We ran optB88-vdW//rev-vdW-DF2 on MoO2Cl2* dissociation to MoOCl2* + O* on O/Mo(110) with an initial coverage of 6.2 O atoms/nm² (1.12 nm² cell) (remark: the same calculation in rev-vdW-DF2 missed its lab check on clean surfaces' barriers; the layer rearranges into a higher form than its reference, and a lower one may exist) and found that its saddle-point energy with respect to the gaseous reactant is -3.17 eV and its change in transition-state energy from the clean surface, with both energies relative to the gas is 1.55 eV.

We ran rev-vdW-DF2 on the reaction Rh(cod)(Cp)* → Rh(cyclo[CH2CH2CHCHCH2CHCHCH])(Cp)* + H* on Rh(111) precovered with 5.1 O per nm² (1.57 nm² cell, cod: 1,5-cyclooctadiene) (remark: this method missed its lab check on clean surfaces' barriers; any barrier to entering the layer is left out) and found that its saddle-point energy with respect to the gaseous reactant is -0.78 eV.

When the cleavage of CH3 from Si(CH3)3(OC(CH3)(CHC(CH3)(O))) to form Si(CH3)2(OC(CH3)(CHC(CH3)(O))) on Ir(111) (reactant and both products adsorbed) is calculated with RPBE//rev-vdW-DF2, the saddle-point energy with respect to the gaseous reactant is 2.02 eV.

We ran RPBE//rev-vdW-DF2 on the reaction HCl* → Cl* + H* on Si-terminated CoSi2(111) precovered with 10.8 O per nm² (1.12 nm² cell) (remark: the layer has a lower arrangement that the search missed; the surface itself rearranges; the layer rearranges into a lower form than its reference; may include a further rebuilding of the surface; only an estimate, as no saddle converged; a reactant or product has no intact minimum) and found that its saddle-point energy with respect to the gaseous reactant is 0.23 eV and its change in transition-state energy from the clean surface, with both energies relative to the gas is -0.14 eV.

When the bond-breaking step that turns adsorbed AlHI2 into adsorbed AlI2 plus hydrogen adatom on Al/Ir-terminated IrAl(110) is calculated with optB88-vdW//rev-vdW-DF2 (remark: the same calculation in rev-vdW-DF2 missed its lab check), the saddle-point energy with respect to the gaseous reactant is -3.01 eV.

When cleavage of bromine from surface-bound SiBrCl3, with SiCl3 and Br both staying adsorbed, on tetragonal WSi2(112) terminated by silicon is calculated with RPBE//rev-vdW-DF2, the saddle-point energy with respect to the gaseous reactant is 0.87 eV.

When the reaction HI* → H* + I* on Al-terminated θ-CuAl2(001) precovered with 10.9 F per nm² (1.46 nm² cell) is calculated with optB88-vdW//rev-vdW-DF2 (remark: the same calculation in rev-vdW-DF2 missed its lab check on clean surfaces' barriers; the layer has a lower arrangement that the search missed; the surface itself rearranges; counts from the reactant's rearranged layer; the top may be too high, as its layer is in a higher form than the reactant's; the search may have missed a lower arrangement of the layer; may include a further rebuilding of the surface; any barrier to entering the layer is left out; only an estimate, as no saddle converged; the top lies below the separated reactants or products), the saddle-point energy with respect to the gaseous reactant is -0.06 eV.

When *SiH2I2 → *SiHI2 + *H over Cu(111) is calculated with rev-vdW-DF2 (remark: this method missed its lab check; the barrier may be far too high, as the path may not begin at the reactant's lowest pose; it probably has a faster way to split; only an estimate, as no saddle converged; a reactant or product has no intact minimum), the saddle-point energy with respect to the gaseous reactant is -1.53 eV.